{"compound": "SnInAu6", "space_group": "Cmmm", "system": "+2.25% [100]/[010] shear strain", "method": "PBEsol", "density of states N(E) averaged over approximately E_F ± 0.2 eV [states/eV per atom]": 0.361, "total energy per atom referenced to zero strain [meV atom⁻¹]": 0.623, "τ_shear [GPa]": 0.502}
{"compound": "Cu5AgP", "space_group": "P4/mmm", "system": "biaxial ε_∥ = +2.4%, (100) plane", "method": "PBEsol", "density of states N(E) averaged over approximately E_F ± 0.2 eV [states/eV per atom]": 0.359, "total energy per atom referenced to zero strain [meV atom⁻¹]": 7.041, "mean biaxial stress (tension positive) [GPa]": 3.436}
{"compound": "C15 Rh2Pu", "method": "PBEsol+SOC", "density of states N(E) averaged over approximately E_F ± 0.2 eV [states/eV per atom]": 2.161, "max. atomic spin moment m_s [μ_B]": 4.500, "largest single-atom μ_orb (magnitude) [μ_B]": 2.505}
{"compound": "Sc4PtCo2Ga", "space_group": "R-3m", "method": "PBEsol+SOC", "density of states N(E) averaged over approximately E_F ± 0.2 eV [states/eV per atom]": 0.496, "max. atomic spin moment m_s [μ_B]": 0.977, "largest single-atom μ_orb (magnitude) [μ_B]": 0.051}